Computed values

At the revPBE level, an isolated sheet of C shows an electron work function of 4.16 eV. According to MACE-MPA-0 (machine-learned potential), orthorhombic Ta$_{3}$Mo$_{2}$C$_{5}$ (space group Immm, No. 71) has a softest optical mode frequency at q = 0 (negative if unstable) of -90.87 cm^-1. At the r²SCAN level, tetragonal ordered Hf$_{0.5}$Zr$_{0.5}$O$_{2}$ (space group P-4m2, No. 115) (+1.6% uniaxial strain along [110]) (remark: doubtful) shows a hole effective mass (harmonic mean over directions) of 1.545 m0. At the r2SCAN+D3(BJ)-ATM level, α-Si3N4 (space group P31c) (-2.4% biaxial strain in the (0001) plane) shows an ε$_{s}$ of 7.7. In the lab, unstrained Si3N4 (α, P31c) shows a static permittivity of 7.68 (CVD, at 35 GHz, density 3.15 g/cm3). At the rVV10 level, HfZr3TiN5 (space group Cm) shows a near-Fermi-level density of states (DOS, window half-width ≈ 0.2 eV) of 0.367 states/eV per atom. According to PBE+U, Mg2Fe2SiO7 (space group P-421m) has a maximum local spin moment of 4.190 μ_B. At the SCAN level, trigonal Y$_{2}$Al$_{5}$BN$_{8}$ (space group P3m1, No. 156) shows a calculated band-gap energy of 1.80 eV. At the PET-OMAD-S (machine-learned potential) level, rhombohedral ordered Hf$_{0.4}$Zr$_{0.6}$C (space group R-3m, No. 166) shows a softest optical mode frequency at q = 0 (negative if unstable) of 84.25 cm^-1. At the r2SCAN+D3(BJ) level, AuCu3-type LaPb$_{3}$ (remark: doubtful: the k-mesh, or the interpolation on it, may be too coarse) shows a near-Fermi-level density of states (DOS, window half-width ≈ 0.2 eV) of 0.645 states/eV per atom and an average Fermi velocity of 5.372 10⁵ m/s. According to PBE, monoclinic Bi$_{3}$Sb (space group Cm, No. 8) (+0.75% uniaxial strain along [100]) (remark: doubtful) has a near-Fermi-level density of states (DOS, window half-width ≈ 0.2 eV) of 0.093 states/eV per atom. At the PBEsol level, trigonal AlBN$_{2}$ (space group P3m1, No. 156) (-3% biaxial strain in the (0001) plane) shows a perpendicular strain ε$_{⊥}$ along the (0001) normal of 0.884 %. At the PBE level, trigonal ZnSnPbCl$_{6}$ (space group P312, No. 149) (remark: doubtful: it includes the strain energy of another functional's geometry) shows a formation energy per atom of -1.05 eV atom⁻¹. At the PBE level, PbZrO3 (space group Amm2) shows a calculated band-gap energy of 2.69 eV. According to PBE+D3(BJ), trigonal ordered TiPtS$_{0.5}$Se$_{3.5}$ (space group P3m1, No. 156) has a near-Fermi-level density of states (DOS, window half-width ≈ 0.4 eV) of 0.329 states/eV per atom. According to PBE+D3(BJ), laffittite (AgHgAsS$_{3}$) has an average electron effective mass of 0.52 m0. According to WC, AlAs (space group Cmcm) (remark: doubtful: it includes the strain energy of another functional's geometry) has a total energy per atom referenced to the zinc-blende (B3) structure of 212.7 meV per atom. At the PBEsol level, tetragonal ordered Hf$_{0.75}$Ti$_{0.25}$S$_{2}$ (space group I-42m, No. 121) (at 3 GPa) shows a lattice parameter a of 6.045 Å, a cell length c of 12.51 Å, a ρ of 6.099 g/cm³, an avg. NN distance r$_{NN}$ of 2.411 Å, a minimum first-shell coordination distance d$_{min}$ of Hf of 2.473 Å and a longest Hf–neighbour distance in the first coordination sphere of 2.621 Å. According to PBEsol, orthorhombic Co$_{2}$PdNi (space group Cmmm, No. 65) has a V/N of 11.6 Å³ per atom. According to PW91, an isolated sheet of ScTeCl has a calculated minimum direct energy gap of 2.109 eV. According to vdW-DF2, hexagonal ZrMoS$_{4}$ (space group P-6m2, No. 187) (remark: doubtful) has a near-Fermi-level density of states (DOS, window half-width ≈ 0.2 eV) of 0.124 states/eV per atom. At the PBEsol level, Sn3Ge3N8 (space group Pm) (-1% biaxial strain in the (001) plane) shows an energy relative to the unstrained structure of 1.893 meV per atom and a direction-averaged in-plane stress σ$_{ip}$ (positive for tension) of -2.035 GPa. At the PBEsol level, orthorhombic ordered Hf$_{0.5}$Zr$_{0.25}$Ti$_{0.25}$O$_{2}$ (space group Cmmm, No. 65) (+2.4% biaxial strain in the (010) plane, other dimensions held) shows an energy relative to the unstrained structure of 23.59 meV per atom and a direction-averaged in-plane stress σ$_{ip}$ (positive for tension) of 12.88 GPa. At the PBEsol level, trigonal Na$_{6}$S$_{5}$O (space group P3, No. 143) (remark: doubtful) shows a hole effective mass (harmonic mean over directions) of 2.326 m0. At the LDA level, orthorhombic ordered Mg$_{0.75}$Zn$_{0.25}$Te$_{0.875}$Se$_{0.125}$ (space group Imm2, No. 44) shows a calculated minimum direct energy gap of 0.424 eV. According to PBE, hexagonal diamond Si (space group P63/mmc) (-1% biaxial strain in the (10-10) plane) (remark: doubtful: the gap is so narrow that the bands may be inverted) has a hole effective mass (harmonic mean over directions) of 0.265 m0. Measurements on unstrained Si (phase not stated) find a hole mass of 0.16 m_e (smallest effective mass). At the PET-OMat-S (machine-learned potential) level, kieserite-type H2CoSeO5 ((001) in-plane biaxial strain of -2%) shows an energy relative to the unstrained structure of 3.343 meV per atom and a direction-averaged in-plane stress σ$_{ip}$ (positive for tension) of -2.474 GPa. At the PBE level, monoclinic Rb$_{2}$SrPbBr$_{6}$ (space group P2$_{1}$/c, No. 14) (-3.6% uniaxial strain along [100], other dimensions held) shows a hole effective mass (harmonic mean over directions) of 0.501 m0, an energy relative to the unstrained structure of 4.907 meV per atom and a σ$_{uniaxial}$ (tensile > 0) of -1.068 GPa. According to PBE+U, trigonal Sr$_{5}$NiSn$_{3}$O$_{12}$ (space group P31m, No. 157) has a maximum local spin moment of 1.690 μ_B. According to PBE, tetragonal ordered Sn$_{0.25}$Ge$_{0.75}$ (space group P-4m2, No. 115) (-1% biaxial strain in the (100) plane) has a softest optical mode frequency at q = 0 (negative if unstable) of 57.82 cm^-1. According to r2SCAN+rVV10, 21R-SiC (remark: doubtful: it includes the strain energy of another functional's geometry) has an energy relative to the P63mc phase of -0.71 meV per atom. At the vdW-DF-C09 level, trigonal ordered AlSe$_{0.75}$S$_{0.25}$ (space group P3m1, No. 156) shows an average electron effective mass of 0.77 m0. According to optB88-vdW, rhombohedral YScO$_{3}$ (space group R-3c, No. 167) (at 6 GPa) has a calculated minimum direct energy gap of 3.826 eV.